{"compound": "tetragonal ordered CdGe0.5Si0.5P2", "space_group": "No. 82", "method": "DFT-HSE06", "calculated electronic band gap [eV]": 2.08}
{"compound": "monoclinic AuAgSiSe3", "space_group": "No. 9", "method": "strained cells' levels (r²SCAN, without spin-orbit coupling)", "electron DP constant [eV]": 3.5}
{"compound": "hexagonal AlZnY", "space_group": "No. 194", "method": "DFT-r2SCAN", "E_form [eV/atom]": -0.52}
{"compound": "tetragonal Hg2Pt5Ti", "space_group": "No. 123", "method": "DFT-r2SCAN", "density [g/cm3]": 18.08, "E_hull (compound itself excluded from the hull) [meV per atom]": 62, "cohesive energy of the solid [eV/atom]": 4.72, "density of states at the Fermi energy [per eV per atom]": 0.19}
{"compound": "monoclinic Nb3TiY2N8(11-1) surface", "space_group": "No. 8", "method": "DFT-r2SCAN", "specific surface energy [J m-2]": 1.67}
{"compound": "tetragonal HgAg2SiS4", "space_group": "No. 82", "system": "carriers: holes, per-atom: 0.05", "method": "DFT-r2SCAN", "superconducting Tc at 0.05 holes/atom (r2SCAN) [K]": 1.1, "anisotropic Tc at a doping of 0.05 holes per atom (r2SCAN) [K]": 1.2, "λ (r2SCAN, 0.05 holes/atom)": 0.53, "logarithmic average frequency of the Eliashberg function α²F(ω) from r2SCAN with 0.05 doped holes per atom [meV]": 8.7}
{"compound": "Ca2YP2", "space_group": "P-3m1", "method": "DFT-r2SCAN", "reflectivity difference ΔR between polarisations at λ = 555 nm [points]": 9}
{"compound": "monoclinic NiCd2O4(110) surface", "space_group": "No. 12", "system": "non-spin-polarized", "method": "r²SCAN+U", "remark": "may be polar", "specific surface energy [J m-2]": 1.23}
{"compound": "orthorhombic InZnOF3", "space_group": "No. 38", "method": "r²SCAN+rVV10, without spin-orbit coupling, over all directions", "conduction-band effective mass [m_e]": 0.37}
{"compound": "orthorhombic GeOF2", "space_group": "No. 33", "method": "DFT-HSE06", "E_form [eV/atom]": -2.18}
{"compound": "orthorhombic Si16BC14N", "space_group": "No. 25", "system": "temperature: 300, grain: 20", "method": "DFT-r2SCAN", "r2SCAN Boltzmann-transport lattice thermal conductivity κl along the best-conducting direction at 300 K [W m-1 K-1]": 272.09, "direction-averaged phonon thermal conductivity of the isotopically pure crystal at 300 K from the Boltzmann transport equation with r2SCAN [W m-1 K-1]": 290.86, "four-phonon contribution to the total scattering rate of heat-carrying phonons at 300 K (BTE, r2SCAN) [%]": 1.2, "phonon mean free path at 50% cumulative lattice thermal conductivity at 300 K (BTE, r2SCAN) [nm]": 464.8, "κL along a at 300 K (BTE, r2SCAN) [W m-1 K-1]": 272.09, "lattice thermal conductivity along the b axis at 300 K (BTE, r2SCAN) [W m-1 K-1]": 255.69}
{"compound": "monoclinic RhGa2ScO6", "space_group": "No. 8", "method": "DFT-r2SCAN", "net spin moment [μB/atom]": 0.00}